Calculated properties

1. I3MnRb (space group P63/mmc), Cu_Mn defect, 1 in 6: PBE0 calculated maximum gap around the Fermi energy 2.820 eV, total spin magnetic moment of the cell 4 μB, highest spin moment of any atom 4.523 μB
2. Ag2AlGaY (space group P4/nmm), (100)-oriented surface, 8.3 Å film: optB88-vdW (remark: doubtful: it includes the strain energy of another functional's geometry) γ_surf 1.32 J/m^2
3. Fe2NiPd3, (100) thin film, about 12 Å thick ({112} on the underlying tetragonal axes): HSE06 average DOS within approximately ±0.2 eV of the Fermi level 0.311 states/eV per atom, spin polarization near EF -44.30 %, highest spin moment of any atom 3.614 μB
4. Mo2S6Ti (space group Cm): r²SCAN+D3(BJ) cell length a 12.21 Å, lattice constant b 3.213 Å, lattice constant c 9.581 Å
5. H2MnO7P2 (space group C2/c): PBEsol+DMFT largest local d moment surviving at long times in the paramagnet 4.870 μB, largest instantaneous d-shell magnetic moment 4.883 μB
6. AgAlAu4Mg2 (space group R-3m), (11-20)-oriented surface, 6.8 Å film: HSEsol (remark: doubtful: it includes the strain energy of another functional's geometry) γ_surf 1.05 J/m^2
7. Cd2S4Sn (space group I-4): PBEsol orientationally averaged effective hole mass (harmonic average) 0.387 m0
8. ClH2LuO2 (space group Pnma), S_Cl defect, 1 in 8: PBEsol+D3(BJ) total spin magnetic moment of the cell 1 μB, highest spin moment of any atom 0.771 μB
9. Ga3Ge2O14Sr3Ta (space group P321), neutral Va_Ge defect, 46-atom cell, from the pure elements: WC (remark: doubtful: it includes the strain energy of another functional's geometry) defect formation enthalpy ΔHf 9.62 eV
10. Hf4NiGe4 (space group C2/m), (110) surface, 13.8 Å film: PET-OMat-S (machine-learned potential) γ_surf 1.88 J/m^2
11. strontium polonide (space group Fm-3m), (001)-oriented surface, 13.5 Å film: HISS+SOC (remark: doubtful: it includes the strain energy of another functional's geometry) γ_surf 0.27 J/m^2
12. CaYZn4 (space group Immm), (100)-oriented surface, 6.6 Å film: LDA work function 3.49 eV
13. Fe4RuZr5 (space group P4/mmm), (110)-oriented surface, 8.9 Å film: MS0 average DOS within approximately ±0.2 eV of the Fermi level 0.569 states/eV per atom, spin polarization near EF -28.94 %, highest spin moment of any atom 1.470 μB
14. BaIrO6Pd (space group P312), (11-20)-oriented surface, 5.2 Å film: HSE06 (remark: doubtful) electron affinity (EA) 5.51 eV
15. TiS (space group P-6m2), Mo substituting for Ti, 1 in 18: r2SCAN average DOS within approximately ±0.4 eV of the Fermi level 0.351 states/eV per atom
16. Fe5Mn2 (space group P-1): HSE12s calculated E_gap 0.00 eV
17. Mo3Nb2 (space group R-3m), (0001)-oriented surface, 9.2 Å film: HSEsol work function 3.92 eV
18. O2Sb3Sr6 (space group I4/mmm), (101)-oriented surface, 14.6 Å film: AM05 (remark: doubtful) work function 2.47 eV
19. Sn2SiSeS3 (space group Cm): TASK effective mass of electrons 0.63 m0
20. Hf3N8Sc2WY (space group C2/m): PBEsol average volume per atom 12.1 Å³/atom
21. CrNbO6Sr2 (space group Fm-3m): r2SCAN (remark: not the ground state) formation energy per atom -3.12 eV per atom
22. Hg4CdSe4Te (space group Imm2): PBEsol average volume per atom 30.0 Å³/atom
23. Mg2Zn6S7Se (space group Cm), neutral Mg vacancy (site 1 of 2), 32-atom cell, from the pure elements: r²SCAN+rVV10 (remark: doubtful: it includes the strain energy of another functional's geometry) defect formation enthalpy ΔHf 6.00 eV
24. Mg5Sc3 (space group I4/mmm): HSE06 calculated E_gap 0.00 eV